{"compound": "h-BN", "space_group": "P6_3/mmc", "system": "(Mg_B + V_N) complex, at the measured lattice, charge +1, spin 1/2, about Cs symmetry, nucleus: B with 3 N at 1.42 to 1.44 Å, 1.42 Å from the atom with the most spin, mean of 2 alike", "method": "r2SCAN on HSE06 geometries", "remark": "in a test radical the isotropic part was over 25% off the all-electron value", "isotropic ¹¹B hyperfine coupling constant [MHz]": -13.8, "axial part b of the boron-11 hyperfine tensor (where A∥ = a + 2b) [MHz]": 2.39}